Calculated properties

| Crystal | Space group | Method | N_4d(EF) of Rh in states/(eV·Rh atom) | N_4s(EF) of Ga in states/(eV·Ga atom) | N_4p(EF) of Ga in states/(eV·Ga atom) | N_2p(EF) of B in states/(eV·B atom) |
|---|---|---|---|---|---|---|
| Rh12GaB6 | Im-3 | r²SCAN | 0.94 | 0.086 | 0.089 | 0.080 |